DFT results

ωB97X-D3(BJ) gives gaseous Au(PMe3)⁺ (singlet, cation of: (trimethylphosphine)gold) a r(Au-P) of 2.242 Å.
r²SCAN+rVV10 predicts that NH₂/a-SiO₂ (dried surface, strained exposed Si, 1.4 free OH nm⁻²) (undissociated, 0.69 molecules/nm²) (remark: one small patch, and a learned potential made the glass; the surface is metastable, as it has a lower form) has a shortest interfacial N-Si bond, adsorbate N to substrate Si of 1.81 Å and a largest change in N-H bond length on adsorption of -0.013 Å.
HSE06 on r²SCAN geometries gives an O atom (bonded to 1 In, 1 Ga and 2 Zn; 3.33 Å from the defect) at interstitial H (charge -1; as a hydroxyl; nearest metals Ga at 2.6 Å, Ga at 2.7 Å, Zn at 2.8 Å, In at 2.9 Å and In at 3.0 Å) in low-density amorphous InGaZnO₄ (5.53 g/cm³) (remark: such values missed their lab check; a learned potential made the glass; metals trap two of the electrons, and in HSE06 such forms are almost never as stable as charge +1; includes a lasting rearrangement of the glass; the sign means little, as η is near 1) an oxygen-17 quadrupolar coupling C_Q of 2.49 MHz.
rev-vdW-DF2 predicts that the bond-breaking step that turns adsorbed CH₃CHCH into adsorbed CH₃CCH plus hydrogen adatom on Al/Rh-terminated RhAl(110) (remark: this method missed its lab check) has an E_a from the adsorbed reactant of 0.65 eV.
RPBE//rev-vdW-DF2 predicts that N(CH₃)₂_ads + CH₃OH_ads → HN(CH₃)₂_ads + CH₃O_ads over Mo(321) has a transition-state energy relative to the separately adsorbed reactants of 0.45 eV.
PBEsol on r²SCAN+rVV10 geometries gives a shorted capacitor of tetragonal (P4mm) KNbO3 (001) between SrO-ended SrIrO3(001) electrodes (17 cation planes thick, ending in NbO2, cubic perovskite SrIrO3 strained to fit the film, abrupt single-domain model) (remark: the same calculation in r2SCAN+rVV10 missed its lab check; sensitive to the k-mesh; carriers spilled into the film in r2SCAN+rVV10, so barriers and fields reflect a pinned band edge, not the interface; includes any change in the interface's bonding) an electron barrier change ΔΦ_n upon polarization switching (away from the electrode minus toward it) of 0.46 eV.
DFT-r2SCAN gives H_i defect in amorphous In-Ga-Zn oxide, cation ratio In:Ga:Zn = 2:1:3 (mean over O sites coordinated by 2 Ga and 1 Zn) (remark: a learned potential made the glass; not checked against measurements) an energy referenced to the average over O sites, charge +1 of 0.22 eV.
harmonic transition-state theory on r²SCAN+rVV10//rev-vdW-DF2 predicts that the reaction CH3C(CH2)CH3* → CH3C(CH)CH3* + H* on Ru(10-15) (remark: the same calculation in rev-vdW-DF2 missed its lab check on barriers) has a decadic logarithm of the forward rate coefficient in s⁻¹ at 200 °C of 7.7, a decadic logarithm of the forward rate coefficient in s⁻¹ at 300 °C of 8.6, a decadic logarithm of the forward rate coefficient in s⁻¹ at 400 °C of 9.2, a 300 °C reverse rate constant per site at unit coverages, log10(k/s⁻¹) of 6.3 and a common logarithm of the reaction probability per molecule striking the surface from the gas at 300 °C of 0.0.
ωB97X-D3(BJ) predicts that an intermediate in the gas-phase protonolysis reaction NbI₅ + N₂H₄ → Nb(NH₂NH)I₄ + HI (singlet PES, new Nb–N bond alongside the initial H–N bond, without any other reacting bonds) has a r_Nb–I (bond cleaved in the reaction) of 4.63 Å, a MBO(Nb–I) for the bond broken during the reaction of 0.10, a r_H–N (bond cleaved in the reaction) of 1.05 Å, a MBO(H–N) for the bond broken during the reaction of 0.82, a r_Nb–N (bond formed during the reaction) of 2.17 Å and a bond order (Mayer) of the Nb–N bond formed on going from reactants to products of 1.19.
PBE0-D3(BJ)//ωB97X-D3(BJ) predicts that the gas-phase dissociative ionization e⁻ + Hf(NMe2)2(OEt) → Hf(NMe2)(OEt) + NMe2⁺ + 2 e⁻ (remark: not checked against measurements; a ground state's spin is unsure; the ion is taken intact, though it has a lower isomer) has an E_th (thermochemical, 0 K) of 12.43 eV.
harmonic transition-state theory on rev-vdW-DF2 predicts that the reaction CH2CHCHC* → CHCHCHC* + H* on Rh(111) (remark: this method missed its lab check on barriers) has a decadic logarithm of the forward rate coefficient in s⁻¹ at 200 °C of 7.8, a decadic logarithm of the forward rate coefficient in s⁻¹ at 300 °C of 8.7, a decadic logarithm of the forward rate coefficient in s⁻¹ at 400 °C of 9.3 and a 300 °C reverse rate constant per site at unit coverages, log10(k/s⁻¹) of 7.2.
LAK on r²SCAN geometries gives an H atom (neighbours Zn at 1.59 Å (which has 3 O), Zn at 1.72 Å (4 O); nearest O at 2.71 and 2.73 Å; H at 2.17 Å) at an O vacancy holding two H (charge 0; as two H on metals; the missing O was bonded to 2 In and 2 Zn; nearest metals Zn at 1.9 Å, Zn at 2.3 Å, In at 2.4 Å, In at 2.6 Å and Zn at 2.7 Å) in amorphous In-Zn-O with In:Zn = 1:3 (remark: such values missed their lab check, which had only other elements; a learned potential made the glass; includes a lasting rearrangement of the glass; the sign means little, as η is near 1) a ²H NMR quadrupolar coupling parameter C_Q of 0.052 MHz and an electric field gradient asymmetry parameter of 0.92.
harmonic transition-state theory on r²SCAN+rVV10//rev-vdW-DF2 predicts that the reaction Ir(EtCp)(chd)* → Ir(chd)* + (EtCp)* on Ir(111) precovered with 1.2 (EtCp) per nm² (1.61 nm² cell, chd: 1,3-cyclohexadiene) (remark: the same calculation in rev-vdW-DF2 missed its lab check on clean surfaces' barriers; DFT didn't follow the whole path; the saddle is mainly another motion than the bond's breaking; may be too fast, as any rise to the separated fragments isn't counted) has a decadic logarithm of the forward rate coefficient in s⁻¹ at 200 °C of 5.9, a decadic logarithm of the forward rate coefficient in s⁻¹ at 300 °C of 6.9 and a decadic logarithm of the forward rate coefficient in s⁻¹ at 400 °C of 7.6.
r²SCAN+rVV10 predicts that pseudomorphic Mg on Ta(100) (remark: this method missed its lab check on wetting) has a ΔE_f (ML 1) per atom vs. unstrained bulk metal, negative for wetting of -0.80 eV, an energy change per atom on transferring metal from its unstrained bulk to monolayer 2 of -0.03 eV, an energy change per atom on transferring metal from its unstrained bulk to monolayer 3 of 0.01 eV, a Δγ = (E_ML/sub − E_sub − N E_bulk)/A of -1.17 J/m², a per-atom atomization energy of the first adsorbed monolayer, to free atoms and the bare substrate of 2.61 eV and a burial energy per atom of the first monolayer, below the substrate's top layer of 2.63 eV.
TASK on r²SCAN geometries gives bulk SiGe (F-43m) in which C substitutes for 6.25% of the Si (N_C = 1.5×10²¹ cm⁻³) (long-range-ordered alloy, regularly spaced neutral dopants, constrained to the pristine r2SCAN cell, no SO coupling) (remark: not checked against measurements) a calculated bandgap of the undoped material of 1.106 eV.
ωB97M-V//ωB97X-D3(BJ) predicts that the gas-phase ion-pair formation e⁻ + SnH(NMe2)2 → Sn(NMe2)2⁺ + H⁻ + e⁻ (remark: not checked against measurements) has an E_th (thermochemical, 0 K) of 7.52 eV.